Simulation summary

Crystal, Symmetry, Case, Theory, Calculated band gap [eV]
VTa₃Se₁₀, Cm, "ε_biax = +2% in the (001) plane, all other strains zero", DFT (PBEsol), 0.0